Calculated properties

| Compound | Space group | System | Method | Remark | Surface energy [J/m²] |
|---|---|---|---|---|---|
| Cs2HgSn | Cmcm | (310) surface | r²SCAN | - | 0.21 |
| (101) Cr7MnSi16 surface | P4/mmm | - | r²SCAN | - | 2.24 |
| (10-12) TcAlC2 surface | P6_3/mmc | - | r²SCAN | - | 2.79 |
| defect chalcopyrite ZnGa2Se4 | I-4 | (103) surface | r2SCAN+rVV10 | - | 0.68 |
| (0001) WN2 surface | P6_3/mmc | - | r²SCAN | - | 1.66 |
| (110) Sc6Mn3Ni6RuGa2 surface | C2/m | - | r²SCAN | - | 1.84 |
| (301) PBr5 surface | P4/nmm | - | r2SCAN+rVV10 | perhaps lowered by a distortion | 0.16 |
| (130) α-MnO2 surface | - | - | r2SCAN+U | - | 1.12 |
| (10-11) V2Mn3Ga surface | P-3m1 | - | r²SCAN | - | 1.89 |
| (110) Ti3Fe3N surface | Fd-3m | - | r²SCAN | - | 2.60 |
| (112) Hf3SiO8 surface | I-42m | - | r²SCAN | - | 1.66 |
| (10-13) Nb2MnFe3 surface | P6_3/mmc | - | r²SCAN | - | 2.61 |
| (0001) InCr2W2O3F9 surface | R32 | - | r²SCAN | perhaps lowered by a distortion | 0.84 |
| YNb2Al4 | I4/mmm | (101) surface | r²SCAN | - | 1.85 |
| (011) LiTa3N4 surface | Pmma | - | r²SCAN | - | 2.22 |
| Li2HgSnTe4 | Pmn21 | (110) surface | r2SCAN+rVV10 | - | 0.26 |
| TiMo2Fe2Ru4Zn2Sb | I4/mmm | (100) surface | r²SCAN | - | 2.10 |
| KTlBiF6 | Pc | (31-1) surface | r²SCAN | - | 0.32 |
| (331) CaF2-type NiSi2 surface | - | no spin | r²SCAN | - | 1.24 |
| (001) AgCuFeAlTe4 surface | Pmm2 | - | r2SCAN+rVV10 | may be polar | 0.82 |
| KBa2RuNb2O9 | P63/mmc | (10-12) surface | r²SCAN | - | 1.17 |
| Au4BeCd3 | I4/mmm | (112) surface | r2SCAN+rVV10 | perhaps lowered by a distortion | 0.75 |
| (1-10) Al3BO6 surface | P-1 | - | r²SCAN | - | 0.73 |
| (100) Cs2Cd3S6 surface | C2/c | - | r2SCAN+rVV10 | perhaps lowered by a distortion | 0.32 |